Calculated properties

crystal  method  r(W–N) for the bond formed in the first product [Å]  MBO of the newly formed W–N bond in product 1  q_W (Hirshfeld, product 1) [e]  length of the newly formed Si–Br bond in the second product [Å]  Mayer's bond order for the new silicon-bromine bond in the second-listed product  Hirshfeld partial charge q(Si) in the second product [e]
metathesis reaction WBr5(g) + SiH3N(CH3)2(g) → W(N(CH3)2)Br4(g) + SiH3Br(g)  ωB97X-D3(BJ)  1.85  1.39  0.45  2.21  1.13  0.31